monoclinic SrAl4O7 in C2/c was studied in DFT-r2SCAN, where its total (electronic + ionic) dielectric constant equals 7.2.
Within r²SCAN+U, orthorhombic Na6FeO4 in Cmc21 is found to have an E_f of -1.43 eV/atom.
Within DFT-r2SCAN, the (310) surface of tetragonal Li2In5 in P4/mbm is found to have a vacuum work function of 3.86 eV.
rhombohedral Y8C3N in R-3m was studied in r²SCAN+rVV10, where its calculated band gap Eg equals 0.00 eV.
orthorhombic Y4Ga3Ge in Pmm2 was studied in DFT-r2SCAN, where its signed spin polarisation of the current (majority +, minority −) equals 35 %, its smallest unscreened plasma frequency for any polarisation direction equals 1.84 eV, its maximum directional plasma frequency ωp,max equals 3.78 eV, its product of bulk resistivity and electron mean free path equals 25.2 10⁻¹⁶ Ω m², its minimum ρλ over the transport axes equals 14.6 10⁻¹⁶ Ω m² and its worst-axis ρλ product equals 57.2 10⁻¹⁶ Ω m².
Within OFR2, hexagonal CoAl6Ge2 in P-62m is found to have a crystallographic density Dx of 4.31 g/cc and a DOS at EF of 0.18 per eV per atom.
cubic SrSc2O4 in Fd-3m was studied in DFT-r2SCAN, where its E_f equals -3.58 eV/atom.
D022 TiAl3 in I4/mmm was studied in Meep, on r²SCAN, where its contrast for dense lines and spaces on the mask equals 91.0 % and its mask-induced best-focus difference between two pitches equals 14.8 nm.